Within rev-vdW-DF2, monoclinic Pb3SnO4 [Pm, No. 6] (remark: doubtful: the k-points may have missed a band edge, or a crossing of bands) is found to have a m_e* of 0.46 m_0.
Within PBEsol, rhombohedral InB2P3 [R3, No. 146] is found to have a m_e* of 0.37 m_0.
tetragonal ordered Ba0.5Sr0.5TiO3 [I4mm, No. 107] was studied in r2SCAN, where its m_e* equals 0.64 m_0.
Within PBEsol, monoclinic Sc4AlGaN6 [C2/m, No. 12] (+1.6% isotropic strain within the (001) plane) is found to have a m_e* of 0.35 m_0.